DFT results

SnGeSi$_{5}$C$_{5}$ (space group Cm) was studied in r²SCAN (remark: doubtful: the cell and its end members may not have kept one structure), where its mixing enthalpy with respect to Cm Ge$_{2}$Si$_{5}$C$_{5}$ and Cm Sn$_{2}$Si$_{5}$C$_{5}$ equals -29.67 meV atom⁻¹.